r2SCAN+U run on orthorhombic CeNb2VO8 (space group Cmmm) finished: magnetic moment = 0.2 μ_B/atom
r²SCAN run on orthorhombic Sc6Mg5Ge (space group Cmmm) finished: magnetic moment = 0.0 μ_B/atom
r²SCAN run on tetragonal CaY2Zn (space group P4/mmm) finished: magnetic moment = 0.0 μ_B/atom
r2SCAN+rVV10 run on tetragonal GdYO2Br2 (space group P4mm) finished: magnetic moment = 0.0 μ_B/atom
r²SCAN run on V6AuGa (space group C2/m) finished: magnetic moment = 0.1 μ_B/atom
r2SCAN+rVV10 run on monoclinic Rb2SrUTe4 (space group P2/m) finished: magnetic moment = 0.2 μ_B/atom
r²SCAN run on hexagonal TiMnSn (space group P6_3/mmc) finished: magnetic moment = 0.7 μ_B/atom
r²SCAN run on monoclinic TlV3S5 (space group C2/m) finished: magnetic moment = 0.2 μ_B/atom
r2SCAN+rVV10 run on orthorhombic BaEuMgTe3 (space group Cmcm) finished: magnetic moment = 1.2 μ_B/atom
r²SCAN run on tetragonal La15In4Al (space group P4/mmm) finished: magnetic moment = 0.2 μ_B/atom
r2SCAN+rVV10 run on monoclinic LiPbGdSe3 (space group C2/m) finished: magnetic moment = 0.0 μ_B/atom
r²SCAN run on orthorhombic V2Pd5Pt (space group Pbam) finished: magnetic moment = 0.0 μ_B/atom